Simulation summary

PBEsol on HSE06 geometries predicts that a lithium–sodium defect pair (Li_Mg–Na_Mg) in magnesium monoxide (charge 0, spin 1, about C2v symmetry, nucleus: Mg with 6 O at 2.03 to 2.13 Å, 2.03 Å from the atom with the most spin, mean of 2 alike) (remark: HSE06, which gave the structure, may spread the hole too far; the isotropic part lacks core polarization) has an A_iso(²⁵Mg) of 1.22 MHz and a b(²⁵Mg) = (A∥ − a)/2 of -0.11 MHz.